DFT (PBEsol) gives Zr6InSi (Pm-3) a near-Fermi-level density of states (DOS, window half-width ≈ 0.2 eV) of 1.328 states/eV per atom, a Hill-averaged shear modulus G_H of 45.03 GPa, an E_VRH of 119.0 GPa, an elastic tensor component C11 of 200.3 GPa, an elastic tensor component C12 of 66.96 GPa and an elastic tensor component C44 of 34.46 GPa.
r2SCAN meta-GGA predicts that ScRuCo2C (P4/mmm) has a near-Fermi-level density of states (DOS, window half-width ≈ 0.2 eV) of 0.401 states/eV per atom, a degree of spin polarisation around E_F of -10.49 % and a max. atomic spin moment m_s of 1.022 Bohr magnetons.